Simulation summary

| formula | symmetry | case | functional | result | measured |
|---|---|---|---|---|---|
| CsAl7Sb4As2Te2 | I-4m2 | - | r2SCAN+rVV10 | density 4.32 g/cm³; energy above competing phases 37 meV/atom; cohesive energy 3.56 eV/atom | - |
| Mn3Bi | Pmmn | - | r2SCAN | density 7.44 g/cm³; energy above competing phases 84 meV/atom; cohesive energy 2.93 eV/atom; states at Fermi level 0.56 per eV per atom | - |
| ZrTa3N6 | P1 | - | r2SCAN | density 9.03 g/cm³; cohesive energy 7.12 eV/atom; states at Fermi level 0.136 per eV per atom | - |
| Cs2NaTlF6 | Fm-3m | - | r2SCAN+rVV10 | density 5.69 g/cm³; energy above competing phases -43 meV/atom; cohesive energy 3.78 eV/atom | - |
| ZnSe | - | - | r2SCAN+rVV10 | density 5.34 g/cm³; energy above competing phases -494 meV/atom; cohesive energy 3.02 eV/atom | density = 5.27 g/cm³ (zincblende), cohesive energy = 2.58 eV per atom (heats of formation) |
| Ga5Se7 | R-3 | - | r2SCAN+rVV10 | density 5.06 g/cm³; energy above competing phases 153 meV/atom; cohesive energy 3.38 eV/atom; states at Fermi level 0.25 per eV per atom | - |
| PbNd3Sb4Se4S8 | P1 | - | r2SCAN+rVV10 | density 5.65 g/cm³; energy above competing phases 73 meV/atom; states at Fermi level 0.20 per eV per atom | - |
| LuO(OH) | Pnma | - | r2SCAN | density 6.86 g/cm³; energy above competing phases 69 meV/atom; cohesive energy 5.86 eV/atom | - |
| RbHf4N5 | P6_3/mmc | - | r2SCAN | density 10.89 g/cm³; cohesive energy 6.69 eV/atom; states at Fermi level 0.165 per eV per atom | - |
| NaSc7Hf2N10 | R3m | ISPIN = 1 | r2SCAN | density 5.88 g/cm³; cohesive energy 6.49 eV/atom | - |
| CsRbGdLuO4 | P2/m | - | r2SCAN+rVV10 | density 7.32 g/cm³; energy above competing phases 19 meV/atom; cohesive energy 5.67 eV/atom | - |
| Ca2CuSbTe | P6_3/mmc | - | r2SCAN+rVV10 | density 4.92 g/cm³; energy above competing phases 6 meV/atom; cohesive energy 4.01 eV/atom | - |
| ZnUO4 | Pbcn | - | r2SCAN | density 8.14 g/cm³; energy above competing phases 18 meV/atom; cohesive energy 5.74 eV/atom | - |
| InAl7Sb8 | C2 | - | r2SCAN+rVV10 | density 4.45 g/cm³; energy above competing phases 2 meV/atom; cohesive energy 3.43 eV/atom | - |
| BaSi4O9 | Pbcm | - | r2SCAN | density 3.15 g/cm³; energy above competing phases 18 meV/atom; cohesive energy 6.40 eV/atom | - |
| PbV2O6 | C2/m | - | r2SCAN | density 5.18 g/cm³; cohesive energy 5.55 eV/atom | PbV2O6 (Pnma): density = 5.88 g/cm³ |